First-principles data

Hf-substituted GaAs (F-43m, 1.56% Hf occupancy on the Ga site, 3.4×10²⁰ cm⁻³) (neutral dopants in a periodic supercell, undoped r2SCAN lattice parameters, without SOC) was studied in r2SCAN (remark: not checked against measurements; dopant states pin the Fermi level, so the carrier count is an estimate), where its L-valley energy relative to the conduction band minimum in the undoped host equals 0.410 eV and its doping-induced change in the conduction valley offset E_L − E_c equals -0.014 eV.

Within PBEsol ΔSCF on r2SCAN geometries, a Si dopant on an In site paired with antisite P on the In sublattice in zincblende InP (charge +1, atom: Si with 4 P at 2.20 to 2.31 Å, part of the defect) (remark: such values missed their lab check; one k-point can split like atoms by about 0.3 eV; the frozen core may make Si's shifts 10 to 20% too large) is found to have a Si 2p BE shift referenced to the silicon-on-indium defect with charge +1 of -0.46 eV.

Within PBEsol on HSE06 geometries, an O vacancy defect paired with an Al dopant on a Si site in zircon-type ZrSiO4 (charge +2, spin 1/2, about C1 symmetry, nucleus: Zr with 8 O at 2.11 to 2.31 Å, 2.18 Å from the atom with the most spin) (remark: the isotropic part lacks core polarization) is found to have a Zr-91 spin-dipolar hyperfine constant A_dip (A∥ = A_iso + 2A_dip) of -0.70 MHz.

Within r2SCAN+rVV10, Zn_5 on clean distorted-cubic TaN(100) (non-reacted adsorption configuration) (remark: this method missed its lab check; a larger cell may hold a lower, longer shape; the slab's magnetism may be an artefact; a soft, vacancy-free slab, unlike the real crystal) is found to have a heaped or upright form energy, taken relative to the flat-lying form of 0.55 eV.

Within RPBE//r2SCAN+rVV10, the ligand transfer F* + Si(CH3)3(OCH3) → OCH3* + SiF(CH3)3, which hands OCH3 to a top Al atom (originally bonded to 3 O and 3 F) on fluorinated α-Al2O3(0001), with 15.3 F per nm² (1.37 nm² cell) (remark: not checked against measurements) is found to have a binding energy of the reactant on the surface before reaction (negative if bound) of 0.26 eV and a net reaction energy including product desorption, relative to the separated reactants, for the lowest-energy surface form found of -0.13 eV.

Within PBEsol at r2SCAN's lattice, a S dopant on an As site paired with a N dopant on an As site in zincblende GaAs (F-43m) (charge +1, Cs symmetry, local vibrational mode: the highest of 3) (remark: the cell may be too small) is found to have a harmonic mode frequency ω (64-site supercell, Brillouin zone sampled at one point) of 453 cm⁻¹.

Cd on Ga's site next to a vacancy of N in wurtzite GaN (P63mc) (charge +1, spin 1/2, about Cs symmetry, nucleus: Ga with 4 N at 1.89 to 1.96 Å, 3.18 Å from the atom with the most spin) was studied in HSE06 (remark: this charge is never the stable one; rough, as it's sensitive to the k-mesh; the isotropic part lacks core polarization), where its ⁶⁹Ga principal hyperfine coupling constant (smallest in magnitude) equals 19.1 MHz, its ⁶⁹Ga A-tensor eigenvalue of intermediate magnitude equals 19.1 MHz and its principal value of A(⁶⁹Ga) with the greatest magnitude equals 21.5 MHz.

Within HSE06, interstitial hydrogen near the SiO2-on-Si0.75Ge0.25(110) interface, Si0.75Ge0.25 strained to Si (site 9.4 Å into the Si0.75Ge0.25 layer from interface 2, +1 charge state bonded to 1 Ge + 1 Si, -1 charge state bonded to 1 Si) (remark: one site in one model; its depth differs with its charge) is found to have a net magnetic moment (spin only) in charge state -1 of 0.00 μ_B, a shortest bond length of the H atom, to Si, charge state -1 of 1.633 angstrom and an IAO atomic charge of H for the defect in charge state -1 of -0.22 e.

Within LAK on r2SCAN geometries, an O atom (bonded to 3 In; 3.72 Å from the defect) at interstitial H (charge -1; as H on metal; nearest metals Zn at 1.6 Å, Zn at 2.4 Å, In at 2.7 Å, In at 3.3 Å and In at 3.4 Å) in indium zinc oxide (amorphous, 2 In per 1 Zn) (remark: such values missed their lab check; a learned potential made the glass; usually not the lowest form at this charge) is found to have a C_Q(¹⁷O) of 3.81 MHz.

Within PBEsol on HSE06 geometries, the C self-interstitial paired with a Ti dopant on a Si site in 4H-SiC (P6_3mc) (4H polytype, charge +1, spin 1/2, on the quasi-cubic site of Si, about Cs symmetry, nucleus: C with 1 C at 1.29 Å, 1 Si at 1.78 Å and 1 Ti at 2.07 Å, part of the defect, 1.29 Å from the atom with the most spin) (remark: this charge is never the stable one) is found to have an isotropic HFCC for ¹³C of -2.50 MHz, a dipolar part of the ¹³C hyperfine interaction, (A∥ − A_iso)/2 of 15.0 MHz and an integrated spin magnetization in the atom's Voronoi volume of 0.141 electrons.

rhodium (100) substrate carrying an adsorbed layer of atomic fluorine (surface cell area 1.16 nm²) was studied in optB88-vdW//rev-vdW-DF2, where its integral formation energy per adsorbate at 0.9 nm⁻², referred to gaseous F2 equals -2.90 eV, its integral formation energy per adsorbate at 2.6 nm⁻², referred to gaseous F2 equals -2.90 eV, its integral formation energy per adsorbate at 5.2 nm⁻², referred to gaseous F2 equals -2.87 eV, its integral formation energy per adsorbate at 7.7 nm⁻², referred to gaseous F2 equals -2.81 eV, its integral formation energy per adsorbate at 10.3 nm⁻², referred to gaseous F2 equals -2.70 eV and its integral formation energy per adsorbate at 13.8 nm⁻², referred to gaseous F2 equals -2.55 eV.

The reaction N-H* + SiMe(OMe)3 → N-SiMe(OMe)2* + MeOH (first ligand exchange) on β-Si3N4(0001) functionalized with 6.0 NH2 and 6.0 NH per square nanometer (1.50 nm² supercell) was studied in transition-state theory on HSE06-D3(BJ)//r2SCAN+rVV10 with a ωB97M-V cluster correction (remark: r2SCAN+rVV10 missed its lab check on barriers; a higher saddle may lie on the way), where its base-10 logarithm of the forward reaction rate constant (s⁻¹) from the adsorbed complex at 100 °C equals -3.6, its base-10 logarithm of the forward reaction rate constant (s⁻¹) from the adsorbed complex at 200 °C equals -0.4, its base-10 logarithm of the forward reaction rate constant (s⁻¹) from the adsorbed complex at 300 °C equals 1.6 and its base-10 logarithm of the forward reaction rate constant (s⁻¹) from the adsorbed complex at 400 °C equals 3.1.

Within r2SCAN, an In atom (bonded to 5 O; to 6 O without the defect; 2.18 Å from the defect) at an O vacancy (charge +2; the missing O was bonded to 1 In and 2 Zn; nearest metals In at 2.2 Å, Zn at 2.3 Å, Zn at 2.5 Å, In at 3.2 Å and In at 3.7 Å) in indium zinc oxide (amorphous, 5 In per 1 Zn) (remark: not checked against measurements; a learned potential made the glass; without the cell's charged background, about 0.2 eV higher per unit of positive charge; with the core hole its sign may differ) is found to have an initial-state contribution to the In 1s binding energy shift from the average over In atoms in the defect-free film of 0.60 eV and an initial-state ΔBE(In 1s) vs. the same atom without the defect of 0.86 eV.

Within rev-vdW-DF2//r2SCAN+rVV10, the reaction W(CO)5* → W(CO)4* + CO* (further dissociation; following W(CO)6 → W(CO)5* + CO*; the grafted W is bonded to four Cu of the surface) on clean copper (111) surface (0.88 nm² surface cell) (remark: not checked against measurements) is found to have a forward activation energy of 0.78 eV and an E_a,rev of 0.24 eV.

Within DD-PBE0 on HSE06 geometries, a Cu dopant on a Hf site in zircon-type HfSiO4 (charge -1, spin 1, about C2v symmetry, nucleus: Hf with 8 O at 2.12 to 2.29 Å, 3.45 Å from the atom with the most spin, mean of 2 alike) is found to have an integrated spin magnetization in the atom's Voronoi volume of 0.000 electrons.

the first transition state in the aqueous oxidation of the Ge-Ge bond of Ge(OH)2-Ge on an edge of a ten-atom cage cut from germanium and capped with H, as on a (100) face (a cluster model of germanium) by HO2⁻ (3 further explicit waters, etchant at 1 mol/L, multistep oxidation; at this point: Ge-O forms) was studied in ωB97M-V/SMD//B3LYP-D4, where its Wiberg bond index of the Ge–Ge bond to the leaving group equals 0.93, its net atomic charge of the germanium centre from intrinsic atomic orbitals equals 0.91 e, its leaving-germanium IAO charge equals 0.03 e and its Wiberg bond order of the Ge–O bond being formed equals 0.08.